Relaxed structures from a DFT study of a C vacancy near the interface of SiO2 on 4H-SiC(1-100)

They can include metastable forms and reference structures, such as a clean host or a free molecule. Learned potentials proposed many of the starting structures, and made any amorphous part.

A periodic cell (C79H4O69Si112, charge +1, net moment 1 μB), relaxed in r2SCAN:
264
Lattice="12.3112 0 0 0 10.0772 0 -0.1149 0.7693 25.09" pbc="T T T"
C 4.614 7.217 0.142
Si 7.626 5.161 0.152
Si 4.517 5.314 0.154
C 7.773 7.062 0.201
C 1.51 7.19 0.236
H 3.055 10.043 0.18
Si 10.777 5.098 0.301
Si 1.49 5.297 0.309
C 10.77 6.985 0.353
C 6.066 4.63 1.05
Si 9.197 2.569 1.106
Si 3.03 2.793 1.119
C 9.156 4.454 1.056
Si 3.069 7.773 1.131
Si 6.174 7.756 1.059
Si 0.008 2.657 1.172
Si 6.026 2.803 1.162
C 0.001 4.529 1.177
C 3.044 4.686 1.183
Si 9.251 7.681 1.196
Si 12.296 7.744 1.176
C 9.276 9.542 1.198
C 3.069 9.643 1.203
C 6.192 9.65 1.174
C 12.257 9.631 1.192
Si 1.518 0.189 2.049
Si 4.615 0.203 2.038
C 1.545 2.084 2.043
C 4.567 2.109 2.022
Si 10.76 0.142 2.12
C 10.729 2.044 2.062
O 7.516 2.463 2.102
Si 7.744 9.986 2.111
Si 6.104 5.239 2.887
Si 9.198 5.165 2.893
Si 12.292 5.195 2.947
Si 3.049 5.255 2.95
C -0.015 7.094 2.94
C 3.064 7.141 2.918
C 6.15 7.12 2.863
C 9.22 7.058 2.947
Si 1.52 2.704 3.826
Si 4.563 2.716 3.817
Si 10.748 2.69 3.823
C 1.518 4.592 3.842
C 4.59 4.602 3.809
C 7.649 4.606 3.801
C 10.736 4.569 3.805
Si 1.522 7.742 3.829
Si 7.677 7.687 3.829
Si 10.759 7.705 3.842
Si 4.606 7.752 3.795
C 1.512 9.629 3.825
C 4.607 9.642 3.81
Si 7.637 2.76 3.867
C 7.683 9.571 3.893
C 10.749 9.599 3.869
Si -0.018 0.17 4.735
Si 3.054 0.179 4.71
Si 6.135 0.169 4.717
Si 9.214 0.162 4.743
C 3.048 2.076 4.708
C 6.125 2.07 4.663
C 9.181 2.067 4.668
C 12.281 2.069 4.704
Si 1.511 5.221 5.621
Si 4.591 5.226 5.594
Si 7.668 5.224 5.605
Si 10.742 5.212 5.597
C 1.518 7.115 5.608
C 4.604 7.121 5.577
C 7.675 7.1 5.606
C 10.753 7.1 5.611
Si 3.045 2.701 6.483
Si 6.132 2.697 6.465
Si 9.207 2.697 6.487
Si 12.279 2.699 6.485
C 3.057 4.591 6.497
C 6.125 4.582 6.463
C 9.21 4.581 6.479
C 12.273 4.587 6.494
Si -0.024 7.732 6.51
Si 3.062 7.736 6.492
Si 6.139 7.738 6.484
Si 9.217 7.733 6.5
C -0.023 9.62 6.503
C 3.053 9.625 6.482
C 6.138 9.627 6.484
C 9.221 9.624 6.508
C 4.596 2.07 7.323
C 7.668 2.071 7.349
C 1.498 2.073 7.358
C 10.748 2.078 7.384
Si 1.512 10.255 7.385
Si 4.594 10.252 7.363
Si 7.678 10.254 7.381
Si 10.758 10.256 7.404
Si 6.126 5.218 8.242
C 6.148 7.11 8.248
Si 3.057 5.218 8.29
Si 9.214 5.22 8.27
Si 12.266 5.219 8.287
C -0.033 7.111 8.291
C 3.066 7.112 8.273
C 9.217 7.113 8.271
Si 1.49 2.692 9.134
Si 4.599 2.699 9.086
Si 7.668 2.701 9.129
C 7.66 4.588 9.098
C 4.601 9.61 9.126
C 7.685 9.627 9.148
Si 10.752 2.707 9.188
C 1.493 4.582 9.152
C 4.612 4.588 9.169
C 10.732 4.598 9.211
Si 1.518 7.737 9.162
Si 4.625 7.726 9.151
Si 7.68 7.741 9.16
Si 10.736 7.742 9.193
C 1.506 9.624 9.16
C 10.761 9.631 9.179
C 3.057 2.042 9.913
C 6.115 2.064 9.961
C 9.2 2.073 10.022
Si 3.065 10.221 10.017
Si 6.133 10.258 10.003
C -0.014 2.092 10.107
Si -0.019 10.265 10.092
Si 9.221 10.267 10.055
Si 1.487 5.231 10.925
Si 7.65 5.23 10.852
C 1.522 7.121 10.937
C 4.668 7.108 10.934
C 7.685 7.128 10.941
Si 4.652 5.215 10.99
Si 10.723 5.253 11.026
C 10.716 7.145 10.998
Si 3.041 2.695 11.616
Si 6.071 2.672 11.72
C 3.037 4.583 11.748
Si 9.213 2.681 11.8
C 9.125 4.557 11.777
Si 3.114 7.693 11.783
Si -0.026 7.76 11.818
Si 6.177 7.796 11.839
C 3.078 9.564 11.798
C 6.142 9.67 11.767
C 9.224 9.689 11.843
Si -0.013 2.751 11.932
C 6.21 4.545 11.861
C -0.041 4.645 11.93
Si 9.179 7.812 11.885
C -0.017 9.623 11.885
C 1.615 2.045 12.649
C 4.519 2.084 12.594
C 7.607 2.112 12.635
C 10.738 2.084 12.719
Si 1.571 10.218 12.693
Si 4.595 10.271 12.661
Si 7.652 10.324 12.681
Si 10.765 10.288 12.799
O 8.701 4.941 13.148
O 3.286 6.921 13.236
O 12.243 7.101 13.318
Si 7.159 4.446 13.531
Si 2.993 5.33 13.46
O 6.384 7.488 13.465
O 8.974 7.557 13.516
Si 0.083 5.502 13.621
H 10.668 2.476 13.744
O 2.124 2.519 13.948
O 7.311 2.831 13.888
Si 3.769 2.769 14.131
H 4.63 9.813 14.065
O 1.564 5.241 14.2
O 1.72 9.712 14.222
O 7.611 9.715 14.195
O 4.011 4.397 14.327
Si 7.655 8.085 14.345
O 10.823 9.826 14.369
O 11.375 5.08 14.797
O 6.656 5.124 14.873
O 4.202 2.072 15.495
O 2.788 7.742 15.744
Si 1.755 8.999 15.67
O 7.644 7.812 15.939
Si 11.185 9.414 15.9
O 0.231 8.521 15.968
Si 11.324 4.691 16.367
Si 6.105 5.167 16.39
O 11.004 3.106 16.467
O 5.069 6.414 16.454
O 9.949 8.68 16.604
O 2.275 10.106 16.747
O 11.512 0.622 16.806
Si 3.982 7.53 16.833
Si 4.194 2.843 16.922
O 5.485 3.787 16.962
O 2.95 3.866 17.083
O 0.442 4.942 17.129
O 10.114 5.477 17.075
O 4.617 9.031 17.101
Si 8.5 8.362 17.242
O 7.408 5.283 17.291
Si 11.691 2.043 17.475
O 0.929 2.436 17.718
Si 3.58 10.159 17.721
Si 1.528 3.94 17.826
O 4.166 1.58 17.943
Si 8.797 5.555 18.013
O 7.774 9.658 17.955
O 3.245 7.105 18.221
O 8.672 7.162 18.356
O 11.028 2.151 18.941
O 8.912 4.39 19.156
O 3.168 9.604 19.192
O 1.805 4.355 19.365
Si 8.02 10.23 19.485
Si 3.322 8.026 19.553
O 9.591 9.806 19.618
O 7.9 1.813 19.775
O 4.806 7.793 20.146
Si 8.571 3.271 20.308
O 11.681 8.174 20.384
Si 11.28 2.181 20.539
O 2.081 7.619 20.482
O 7.008 9.352 20.463
Si 10.664 9.403 20.751
Si 1.207 4.352 20.862
O 0.206 3.095 21.023
O 11.53 0.665 21.066
O 9.908 2.819 21.113
O 0.388 5.746 21.073
Si 0.609 7.354 21.079
Si 6.099 8.11 21.051
O 6.926 6.72 21.243
O 7.788 4.21 21.428
O 2.445 4.152 21.934
O 9.658 9.039 21.962
Si 7.79 5.679 22.141
O 9.222 6.467 22.382
O 5.48 8.41 22.515
O 0.641 7.894 22.595
Si 9.35 7.947 23.071
O 2.936 9.068 23.148
Si 2.749 4.511 23.476
Si 1.403 8.821 23.647
Si 4.484 8.993 23.614
O 4.096 5.433 23.746
O 7.283 5.461 23.69
O 0.709 10.313 23.673
O 5.015 10.557 23.769
O 7.708 1.061 23.937
O 1.461 5.411 23.908
O 7.968 8.289 23.912
O 10.453 1.109 23.973
H 10.754 5.44 23.984
O 10.629 8.175 24.054
Si 11.985 1.083 24.581
Si 6.214 1.159 24.605
O 2.894 3.267 24.565
Si 9.067 1.342 24.796
O -0.029 2.692 24.779
O 6.069 2.783 24.846

A periodic cell (C79H4O69Si112), relaxed in r2SCAN:
264
Lattice="12.3112 0 0 0 10.0772 0 -0.1149 0.7693 25.09" pbc="T T T"
Si 7.615 5.102 0.177
Si 4.51 5.339 0.157
C 7.789 7.017 0.21
C 1.527 7.17 0.226
C 4.639 7.245 0.152
H 3.071 10.035 0.178
Si 10.732 5 0.331
Si 1.472 5.281 0.306
C 10.776 6.9 0.355
C 6.023 4.649 1.047
Si 9.219 2.336 1.135
Si 2.995 2.788 1.124
C 9.11 4.328 1.098
Si 3.082 7.771 1.129
Si 6.214 7.794 1.067
C 9.334 9.472 1.148
Si 0.013 2.615 1.171
Si 5.929 2.823 1.201
C -0.005 4.491 1.177
C 3.026 4.688 1.178
Si 9.273 7.644 1.184
Si 12.302 7.703 1.16
C 3.092 9.633 1.2
C 12.291 9.587 1.171
C 6.269 9.704 1.187
Si 1.535 0.173 2.04
Si 4.641 0.216 2.026
Si 7.898 0.162 2.024
C 1.538 2.065 2.045
C 4.476 2.109 2.023
Si 10.796 0.098 2.097
C 10.81 1.99 2.074
O 7.106 2.519 2.318
Si 9.174 5.127 2.897
Si 12.282 5.174 2.941
Si 3.041 5.253 2.945
Si 6.099 5.254 2.884
C 9.219 7.037 2.941
C -0.012 7.076 2.935
C 3.068 7.141 2.918
C 6.155 7.141 2.863
Si 1.505 2.693 3.823
Si 4.539 2.716 3.82
Si 10.736 2.671 3.809
C 1.511 4.585 3.841
C 4.581 4.607 3.81
C 7.63 4.633 3.835
C 10.729 4.554 3.805
Si 1.521 7.736 3.821
Si 7.686 7.736 3.795
Si 10.754 7.692 3.831
Si 4.612 7.765 3.787
C 1.515 9.623 3.822
C 7.705 9.639 3.82
C 4.613 9.653 3.806
Si 7.55 2.788 3.9
C 10.754 9.585 3.862
Si -0.02 0.165 4.725
Si 3.057 0.183 4.702
Si 6.149 0.192 4.697
Si 9.213 0.18 4.719
C 3.028 2.078 4.719
C 6.072 2.083 4.737
C 9.153 2.084 4.659
C 12.271 2.063 4.714
Si 1.504 5.22 5.615
Si 4.586 5.233 5.59
Si 10.734 5.208 5.589
Si 7.659 5.256 5.604
C 1.516 7.114 5.607
C 4.602 7.13 5.575
C 7.673 7.139 5.591
C 10.75 7.098 5.609
Si 3.033 2.705 6.486
Si 6.106 2.708 6.491
Si 9.192 2.708 6.472
Si 12.271 2.699 6.482
C 3.05 4.595 6.5
C 6.117 4.6 6.475
C 9.2 4.595 6.482
C 12.266 4.588 6.495
Si -0.028 7.733 6.502
Si 3.06 7.741 6.484
Si 9.215 7.748 6.488
Si 6.137 7.754 6.475
C -0.025 9.621 6.502
C 3.051 9.63 6.482
C 6.14 9.638 6.475
C 9.222 9.638 6.499
C 4.575 2.079 7.349
C 1.488 2.076 7.367
C 7.659 2.082 7.356
C 10.737 2.087 7.383
Si 1.508 10.258 7.379
Si 4.593 10.261 7.356
Si 7.676 10.264 7.37
Si 10.753 10.264 7.394
Si 6.119 5.23 8.243
C 6.145 7.121 8.247
Si 3.051 5.223 8.287
Si 9.208 5.229 8.264
Si 12.26 5.222 8.281
C -0.037 7.115 8.29
C 3.062 7.117 8.273
C 9.212 7.123 8.267
Si 1.482 2.697 9.135
Si 4.586 2.706 9.096
Si 7.663 2.709 9.127
C 7.654 4.597 9.102
Si 4.622 7.733 9.147
C 4.598 9.617 9.124
C 7.682 9.635 9.146
Si 10.744 2.713 9.182
C 1.487 4.587 9.154
C 4.605 4.596 9.176
C 10.725 4.604 9.211
Si 1.513 7.742 9.157
Si 10.732 7.748 9.185
Si 7.677 7.75 9.154
C 1.502 9.628 9.16
C 10.757 9.638 9.176
C 3.046 2.047 9.925
C 6.108 2.072 9.966
C 9.194 2.08 10.025
Si 3.061 10.227 10.013
Si 6.13 10.264 9.998
Si 9.217 10.274 10.05
C -0.022 2.098 10.11
Si -0.024 10.27 10.087
Si 7.647 5.236 10.85
Si 1.482 5.235 10.923
C 1.518 7.126 10.937
C 4.664 7.114 10.935
C 7.681 7.135 10.94
Si 4.646 5.221 10.989
Si 10.718 5.257 11.021
C 10.712 7.151 10.995
Si 3.032 2.7 11.621
Si 6.067 2.677 11.72
Si 9.209 2.686 11.798
C 3.031 4.588 11.752
C 9.121 4.562 11.778
Si 3.11 7.698 11.781
Si -0.031 7.764 11.815
Si 6.174 7.802 11.836
C 3.074 9.569 11.798
C 6.138 9.676 11.767
C 9.221 9.694 11.841
Si -0.019 2.754 11.931
C -0.047 4.649 11.932
C 6.207 4.551 11.864
Si 9.176 7.817 11.879
C -0.02 9.627 11.886
C 4.514 2.09 12.598
C 7.603 2.116 12.637
C 1.608 2.049 12.655
C 10.732 2.088 12.722
Si 1.567 10.222 12.692
Si 4.591 10.276 12.659
Si 7.649 10.328 12.678
Si 10.761 10.292 12.796
O 8.7 4.944 13.152
O 3.28 6.927 13.237
O 12.236 7.105 13.318
Si 7.156 4.448 13.528
Si 2.987 5.336 13.459
O 6.383 7.493 13.465
O 8.975 7.562 13.513
Si 0.078 5.506 13.619
H 10.662 2.479 13.747
O 7.31 2.835 13.891
O 2.119 2.522 13.957
Si 3.764 2.774 14.132
H 4.627 9.818 14.063
O 1.559 5.248 14.202
O 1.721 9.717 14.223
O 7.61 9.719 14.194
O 4.003 4.403 14.332
Si 7.656 8.089 14.341
O 10.823 9.827 14.369
O 11.376 5.082 14.801
O 6.654 5.125 14.872
O 4.201 2.077 15.497
O 2.795 7.746 15.745
Si 1.76 9.002 15.668
O 7.65 7.811 15.935
Si 11.188 9.411 15.897
O 0.237 8.52 15.967
Si 11.326 4.686 16.369
Si 6.109 5.168 16.389
O 11.007 3.1 16.468
O 5.08 6.42 16.451
O 9.958 8.668 16.603
O 2.28 10.106 16.75
O 11.512 0.618 16.805
Si 3.993 7.536 16.831
Si 4.194 2.846 16.923
O 5.483 3.792 16.964
O 2.95 3.867 17.086
O 0.443 4.937 17.133
O 10.117 5.468 17.081
O 4.626 9.038 17.095
Si 8.508 8.353 17.241
O 7.415 5.276 17.287
Si 11.693 2.037 17.478
O 0.933 2.43 17.712
Si 3.585 10.159 17.723
Si 1.528 3.934 17.832
O 4.167 1.583 17.944
Si 8.8 5.543 18.019
O 7.787 9.649 17.954
O 3.265 7.107 18.219
O 8.675 7.152 18.354
O 11.034 2.143 18.942
O 8.911 4.373 19.155
O 3.179 9.6 19.191
O 1.806 4.343 19.369
Si 8.029 10.212 19.491
Si 3.335 8.022 19.558
O 9.598 9.79 19.627
O 7.903 1.795 19.771
O 4.813 7.792 20.16
Si 8.567 3.255 20.313
O 11.694 8.162 20.373
Si 11.283 2.166 20.545
O 2.085 7.603 20.462
O 7.02 9.328 20.459
Si 10.672 9.38 20.761
Si 1.209 4.344 20.871
O 0.207 3.084 21.021
O 11.536 0.648 21.059
O 9.908 2.804 21.11
O 0.389 5.738 21.067
Si 0.618 7.345 21.078
Si 6.11 8.094 21.069
O 6.915 6.691 21.246
O 7.77 4.183 21.419
O 2.449 4.152 21.934
O 9.675 8.986 21.963
Si 7.78 5.648 22.152
O 9.221 6.421 22.352
O 5.512 8.417 22.528
O 0.668 7.896 22.582
Si 9.366 7.887 23.073
O 2.977 9.043 23.131
Si 2.742 4.518 23.484
Si 1.446 8.805 23.644
Si 4.518 9.013 23.63
O 7.284 5.432 23.695
O 4.075 5.46 23.743
O 0.783 10.307 23.663
O 5.052 10.574 23.773
O 10.525 0.981 23.878
O 7.74 1.071 23.918
O 1.438 5.402 23.899
O 7.99 8.235 23.912
H 10.696 5.344 24.011
O 10.654 8.065 24.044
Si 12.019 1.042 24.559
Si 6.255 1.192 24.615
O 2.883 3.272 24.562
Si 9.156 1.287 24.73
O -0.025 2.653 24.771
O 6.069 2.808 24.879

A periodic cell (C79H4O69Si112, charge -1, net moment 1 μB), relaxed in r2SCAN:
264
Lattice="12.3112 0 0 0 10.0772 0 -0.1149 0.7693 25.09" pbc="T T T"
Si 7.642 5.164 0.194
Si 4.542 5.297 0.175
C 7.769 7.074 0.198
C 1.518 7.192 0.246
C 4.627 7.207 0.157
H 3.052 10.044 0.184
Si 10.784 5.058 0.275
Si 1.498 5.308 0.322
C 10.763 7.009 0.387
Si 9.797 2.778 0.615
Si 12.285 2.688 1.09
Si 3.029 2.792 1.131
C 9.137 4.522 1.081
C 6.077 4.599 1.067
Si 3.074 7.773 1.136
Si 6.193 7.772 1.079
Si 6.062 2.75 1.219
C 0.037 4.573 1.18
C 3.057 4.688 1.184
Si 9.232 7.729 1.211
Si 12.286 7.75 1.183
C 3.061 9.641 1.207
C 9.265 9.628 1.21
C 12.261 9.623 1.203
C 6.152 9.667 1.17
Si 1.507 0.214 2.038
Si 4.596 0.22 2.039
C 1.542 2.103 2.022
C 4.54 2.114 2.032
Si 10.763 0.183 2.118
C 10.81 2.039 2.064
Si 7.702 9.815 2.115
O 7.344 2.253 2.214
Si 6.104 5.228 2.885
Si 9.179 5.164 2.865
Si 12.29 5.206 2.931
Si 3.043 5.255 2.947
C 3.055 7.144 2.925
C 6.129 7.112 2.876
C 9.22 7.066 2.962
C 12.291 7.105 2.954
Si 1.501 2.707 3.797
Si 4.548 2.714 3.818
Si 7.603 2.722 3.818
Si 10.734 2.693 3.775
C 1.512 4.597 3.844
C 4.579 4.601 3.817
C 7.638 4.583 3.796
C 10.729 4.575 3.793
Si 7.671 7.713 3.793
Si 10.748 7.714 3.836
Si 1.51 7.752 3.822
Si 4.598 7.753 3.792
C 1.503 9.64 3.826
C 4.595 9.644 3.817
C 7.663 9.604 3.923
C 10.74 9.604 3.873
Si 3.041 0.187 4.703
Si 6.117 0.188 4.725
Si 9.207 0.18 4.732
Si 12.28 0.181 4.723
C 3.027 2.081 4.712
C 6.095 2.079 4.702
C 9.167 2.076 4.655
C 12.267 2.077 4.701
Si 1.5 5.223 5.61
Si 4.581 5.226 5.587
Si 7.657 5.216 5.58
Si 10.73 5.211 5.572
C 1.509 7.119 5.613
C 4.592 7.122 5.584
C 7.663 7.099 5.597
C 10.743 7.102 5.616
Si 3.029 2.703 6.474
Si 6.112 2.701 6.464
Si 9.191 2.699 6.456
Si 12.265 2.702 6.466
C 3.045 4.594 6.503
C 6.113 4.587 6.47
C 9.2 4.583 6.475
C 12.26 4.59 6.493
Si 3.052 7.74 6.485
Si 6.132 7.737 6.472
Si 9.202 7.733 6.483
Si 12.274 7.735 6.5
C 3.041 9.628 6.488
C 6.122 9.626 6.495
C 9.21 9.626 6.509
C 12.278 9.624 6.504
C 4.577 2.073 7.336
C 1.482 2.076 7.362
C 7.657 2.074 7.35
C 10.733 2.081 7.379
Si 1.498 10.258 7.376
Si 4.581 10.254 7.36
Si 7.667 10.257 7.369
Si 10.745 10.258 7.392
Si 6.116 5.22 8.233
Si 3.046 5.22 8.282
Si 9.202 5.221 8.252
Si 12.253 5.22 8.273
C 3.055 7.114 8.279
C 6.137 7.112 8.251
C 9.204 7.115 8.27
C 12.268 7.113 8.293
Si 1.476 2.694 9.125
Si 4.584 2.701 9.082
Si 7.658 2.702 9.116
C 7.65 4.59 9.098
Si 4.615 7.728 9.145
C 4.588 9.612 9.132
C 7.674 9.628 9.15
Si 10.739 2.708 9.172
C 1.48 4.584 9.153
C 4.601 4.59 9.174
C 10.72 4.599 9.208
Si 1.506 7.739 9.156
Si 7.67 7.742 9.152
Si 10.724 7.743 9.181
C 1.494 9.625 9.163
C 10.75 9.633 9.18
C 3.042 2.044 9.918
C 6.103 2.066 9.962
C 9.188 2.074 10.022
Si 3.052 10.223 10.012
Si 6.122 10.259 9.997
Si 9.21 10.268 10.047
C -0.027 2.094 10.107
Si -0.032 10.266 10.084
Si 7.641 5.23 10.843
Si 1.475 5.232 10.917
C 1.511 7.122 10.94
C 4.657 7.11 10.938
C 7.674 7.129 10.943
Si 4.641 5.216 10.982
Si 10.711 5.253 11.014
C 10.705 7.146 10.998
Si 3.027 2.696 11.612
Si 6.061 2.673 11.712
C 3.026 4.584 11.749
Si 9.202 2.682 11.791
C 9.115 4.558 11.775
Si 3.103 7.693 11.78
Si -0.038 7.759 11.814
Si 6.167 7.797 11.836
C 3.067 9.565 11.801
C 6.131 9.672 11.769
C 9.214 9.69 11.843
Si -0.025 2.75 11.924
C 6.201 4.546 11.861
C -0.054 4.645 11.931
Si 9.169 7.812 11.879
C -0.028 9.623 11.887
C 1.603 2.046 12.65
C 4.508 2.087 12.593
C 7.597 2.113 12.633
C 10.726 2.084 12.718
Si 1.559 10.219 12.688
Si 4.584 10.273 12.656
Si 7.642 10.325 12.676
Si 10.754 10.289 12.794
O 8.694 4.941 13.15
O 3.272 6.923 13.239
O 12.231 7.101 13.32
Si 7.15 4.446 13.522
Si 2.981 5.331 13.453
O 6.377 7.494 13.47
O 8.968 7.561 13.517
Si 0.072 5.502 13.616
H 10.656 2.478 13.742
O 7.305 2.833 13.889
O 2.114 2.517 13.954
Si 3.759 2.771 14.124
H 4.619 9.821 14.063
O 1.554 5.242 14.2
O 1.711 9.719 14.223
O 7.604 9.721 14.195
O 3.997 4.4 14.329
Si 7.65 8.091 14.343
O 10.816 9.83 14.372
O 11.376 5.085 14.808
O 6.647 5.122 14.867
O 4.197 2.077 15.491
O 2.788 7.746 15.742
Si 1.753 9.003 15.666
O 7.645 7.819 15.939
Si 11.182 9.415 15.899
O 0.23 8.521 15.97
Si 11.328 4.688 16.375
Si 6.106 5.168 16.385
O 11.011 3.101 16.47
O 5.073 6.419 16.454
O 9.952 8.675 16.608
O 2.275 10.107 16.746
O 11.512 0.621 16.807
Si 3.983 7.535 16.831
Si 4.19 2.846 16.917
O 5.48 3.791 16.96
O 2.947 3.868 17.082
O 0.443 4.937 17.145
O 10.116 5.467 17.088
O 4.619 9.037 17.091
Si 8.501 8.36 17.248
O 7.414 5.277 17.279
Si 11.695 2.039 17.483
O 0.936 2.43 17.714
Si 3.58 10.159 17.721
Si 1.531 3.935 17.842
O 4.164 1.582 17.937
Si 8.795 5.543 18.023
O 7.782 9.653 17.966
O 3.247 7.111 18.215
O 8.67 7.152 18.353
O 11.037 2.151 18.945
O 8.9 4.372 19.155
O 3.172 9.603 19.188
O 1.825 4.339 19.375
Si 8.033 10.213 19.509
Si 3.331 8.024 19.559
O 9.605 9.791 19.62
O 7.909 1.798 19.792
O 4.822 7.795 20.122
Si 8.572 3.265 20.333
O 11.696 8.167 20.386
Si 11.293 2.174 20.55
O 2.086 7.61 20.47
O 7.019 9.327 20.469
Si 10.673 9.388 20.769
Si 1.228 4.345 20.882
O 0.225 3.084 21.013
O 11.543 0.655 21.054
O 9.922 2.818 21.112
O 0.397 5.735 21.052
Si 0.618 7.343 21.093
Si 6.103 8.084 21.067
O 6.907 6.681 21.232
O 7.792 4.203 21.437
O 2.463 4.157 21.944
O 9.664 9.027 21.963
Si 7.793 5.678 22.168
O 9.217 6.482 22.337
O 5.466 8.376 22.51
O 0.665 7.866 22.6
Si 9.356 7.94 23.094
O 2.956 9.04 23.144
Si 2.772 4.519 23.5
Si 4.5 8.977 23.638
O 4.119 5.441 23.746
O 7.304 5.466 23.708
Si 1.425 8.795 23.666
O 0.725 10.271 23.656
O 5.056 10.534 23.747
O 1.485 5.423 23.911
H 10.818 5.688 23.91
O 7.949 8.267 23.886
O 7.73 1.087 23.952
O 10.492 1.054 23.972
O 10.619 8.192 24.074
Si 12.019 1.05 24.585
Si 6.229 1.171 24.611
O 2.927 3.272 24.567
Si 9.111 1.422 24.794
O 0.136 2.615 24.751
O 6.045 2.78 24.857
